Computed values

## AlSb in F-43m, no. 216, substitutional Sb on the Al site at the Al-core 30° Shockley partial, Burgers vector 1/6⟨112⟩, line along ⟨110⟩, glide plane (111), core structure: glide set, with its core atoms paired along the line, one defect per 17.5 Å of line
HSE06 on r²SCAN geometries results
remark: the same calculation in r2SCAN missed its lab check in Si
defect–dislocation interaction energy at defect charge q = 0, with attraction counted as positive: 0.89 eV

## Si in Fd-3m, no. 227, Si-site Zn impurity at the 30-degree Shockley partial dislocation, Burgers vector 1/6⟨112⟩, line along ⟨110⟩, glide plane (111), core structure: glide set, with its core atoms paired along the line, one defect per 15.4 Å of line
HSE06 on r²SCAN geometries results
remark: the same calculation in r2SCAN missed its lab check
defect–dislocation interaction energy, attraction counted as positive, Fermi energy 0.16 eV above the valence band edge: 1.23 eV
defect–dislocation interaction energy, attraction counted as positive, Fermi energy 1.11 eV above the valence band edge: 0.47 eV